α-cristobalite SiO<sub>2</sub> (101) with silanol number α<sub>OH</sub> = 4.9 nm⁻² (single silanols), O atom (in C8H11O2Si; bonded to C and Si; accepting an H bond from O; one of 2 alike) of the adsorbed product of the step O-H* + SiPh(OMe)3 → O-SiPh(OMe)2* + MeOH, coverage 0.61 per nm² by HSE06 ΔSCF on r2SCAN+rVV10 geometries (remark: not checked against measurements; the product may have lower forms) -> core-level O 1s binding-energy shift (relative to O bonded to C and Si in gaseous SiPh(OMe)3) 0.45 eV
amorphous InGaZnO<sub>4</sub> cooled from the melt at 270 K/ps, O atom (of a hydroxyl; neighbours Ga at 2.06 Å (which has 5 O), Zn at 2.14 Å (5 O), In at 2.17 Å (6 O); H at 0.964 Å; 0.96 Å from the defect) at interstitial H (charge +1; as a hydroxyl; nearest metals Ga at 2.3 Å, In at 2.5 Å, Ga at 2.5 Å, Zn at 2.6 Å and Ga at 2.7 Å) by LAK ΔSCF on r2SCAN geometries (remark: a learned potential made the glass; without the cell's charged background, about 0.2 eV higher per unit of positive charge) -> oxygen 1s core-level binding energy minus its mean value in the film without defects 2.12 eV